Calculations on Ta incorporated on the Hf sublattice in rutile HfO2 (P42/mnm) with r2SCAN with HSE06 band edges yield a no. of unpaired electrons for defect charge +1 of 0.00, a no. of unpaired electrons for defect charge 0 of 1, a no. of unpaired electrons for defect charge -1 of 2, a no. of unpaired electrons for defect charge -2 of 1 and a no. of unpaired electrons for defect charge -3 of 0.00.